First-principles data

The ligand transfer F* + AlCl(CH3)2 → CH3* + AlFCl(CH3), which hands CH3 to a top Ca atom (originally bonded to 7 F) on CaF2(111) surface (surface unit cell of 1.52 nm²) was studied in r2SCAN+rVV10, where its bond distance of the new C–Ca bond in the final state equals 2.71 angstrom.